First-principles data

Compound, Symmetry, System, Method, Remark, Result
H interstitial in amorphous In-Sb-O (In:Sb = 5:1), -, site-averaged, HISS, "a learned potential made the glass; not checked against measurements; leaves out levels buried in the valence band, so may be too shallow; some of its traps are shallow in r2SCAN, and may ionise in a larger cell", "filled Kohn-Sham defect level relative to the conduction band minimum (charge -1, as a hydroxyl beside two trapped electrons) -1.29 eV"
amorphous SiO2 with 4.1 OH per nm², -, "Ru atom (bonded to 2 O of the surface) of the adsorbed product of the step O-H* + O-Ru(C5H5)* → (O)2Ru* + CpH (earlier: RuCp2 binds at O-H and loses Cp as CpH), coverage 0.69 per nm²", r2SCAN ΔSCF on r2SCAN+rVV10 geometries, "its lab check passed, but had no case like this; one small patch, and a learned potential made the glass; the surface is metastable, as it has a lower form; its calibration, in a metal, may not carry over; the product may have lower forms; less sure, as electrons probably drifted into a level that the hole pulls down; about the mean of a spin-split line; functionals disagree widely; less sure for a transition metal in a compound", "core-level Ru 3d5/2 binding energy (from the vacuum level of the adsorbate-free surface, calibrated to one measured line) 289.23 eV"
wurtzite AlN, P63mc, "Li on Al's site next to Ti on Al's site, charge -2, spin 1/2, about Cs symmetry, nucleus: Al with 4 N at 1.83 to 1.90 Å, 2.95 Å from the atom with the most spin, mean of 2 alike", HSE, the isotropic part lacks core polarization, principal ²⁷Al hyperfine value (smallest in size) 11.7 MHz; principal ²⁷Al hyperfine value (middle in size) 12.7 MHz; principal ²⁷Al hyperfine value (largest in size) 14.0 MHz
2H-moly disulfide, -, cerium-for-molybdenum substitution (Ce_Mo), DD-RSH-CAM, less sure for a partly filled d or f shell; not checked against measurements, transition level below conduction band (-1/-2) 0.68 eV
As on Ga's site with added H near the interface of Al2O3 on As-terminated In0.5Ga0.5As(001), -, "2.3 Å into the In0.5Ga0.5As from its upper (001) interface with Al2O3, arsenic-terminated (interface 1)", HISS, one site in one model; one charge is only metastable; the same calculation in HSE06 missed its lab check, transition level above valence band of In0.5Ga0.5As (+1/0) 1.19 eV; transition level above valence band of In0.5Ga0.5As (+1/-1) 0.94 eV
vanadium(IV) carbide, Fm-3m, "fluorine interstitial (F_i), host C forced off its site and replaced there by F, exposed to 1 bar HF + 1 bar H2, compound formation suppressed", PBEsol on rescaled r2SCAN geometries, "not checked against measurements; run without spin, though r2SCAN would give the crystal moments", log10 of the solubility in F atoms per host atom (100 °C) -43.6; log10 of the solubility in F atoms per host atom (400 °C) -25.9; log10 of the solubility in F atoms per host atom (800 °C) -17.6
wurtzite gallium mononitride, -, "lithium–phosphorus defect pair (Li_Ga–P_N), charge +1, spin 1/2, about C1 symmetry, nucleus: N with 1 P at 1.75 Å, 2 Ga at 1.99 to 2.00 Å and 1 Li at 2.00 Å, 1.75 Å from the atom with the most spin", HSE, this charge is never the stable one, net p spin on the atom (in its PAW sphere) 0.040 electrons
aqueous cleavage of the Si-N bond of Si(SiH3)3-NHSiH3 (a cluster model of silicon-rich nitride) by water, -, "+3 explicit H2O, pure H2O, associative", r2SCAN-D4/SMD//B3LYP-D4, "this method missed its lab check; in ωB97M-V/SMD it lies below a neighboring minimum, so is no barrier from that side", "Gibbs energy of the first transition state relative to the separated reactants (Si-O forms and 2 H transfers, 25 °C) 87.7 kJ/mol; Gibbs energy of the second transition state relative to the separated reactants (Si-N breaks and H transfer, 25 °C) 83.9 kJ/mol"